Computed values

formula; symmetry; case; functional; remark; electron work function [eV]
monoclinic MgSn3O4; Cm; free-standing 2D crystal, 2 layers; r2SCAN+D3(BJ)-ATM; doubtful; 2.85